| compound | symmetry | system | method | result | measured |
|---|---|---|---|---|---|
| Ti3IrSi4 | No. 6 | - | r²SCAN | lattice constant a 4.915 Å; lattice constant b 3.761 Å; lattice parameter c 6.219 Å | - |
| wurtzite tin monocarbide | No. 186 | Al_Sn defect, -0.75% biaxial strain in the (0001) plane, 1/18 doping | GGA-PBE | lattice constant a 3.564 Å; lattice parameter c 5.866 Å; average distance from the dopant site to its 4 nearest neighbors 2.066 Å; volume change per atom -0.486 % | - |
| Rh2CdSn | No. 225 | - | GGA-PBEsol | lattice constant a 6.366 Å; D_calc 11.25 g/cm^3; average nearest-neighbour interatomic distance 2.757 Å; shortest interatomic contact 2.757 Å | - |
| ordered ZrSnS2.5Se1.5 | No. 8 | - | r²SCAN | lattice constant a 12.99 Å; lattice constant b 7.573 Å; lattice parameter c 7.402 Å | - |
| Li2AuP | No. 194 | Cd_Li defect, 1 of 16 replaced | GGA-PBE | lattice constant a 4.316 Å; lattice parameter c 7.842 Å; average distance from the dopant site to its 11 nearest neighbors 2.897 Å; volume change per atom 1.649 % | - |
| SnMoS4 | P-6m2 | - | PBE+D3(BJ) | lattice constant a 3.367 Å; lattice parameter c 11.88 Å | - |
| Ni5AgIn6 | Pmmm | - | GGA-PBE | lattice constant a 4.427 Å; lattice constant b 5.481 Å; lattice parameter c 9.172 Å | - |
| epsilon-gallium monotelluride | No. 187 | - | PBE+D3(BJ) | lattice constant a 4.089 Å; lattice parameter c 16.52 Å; D_calc 5.480 g/cm^3; average nearest-neighbour interatomic distance 2.562 Å; average interlayer distance d 8.258 Å | GaTe (monoclinic, C2/m): density 5.44 g/cm³ |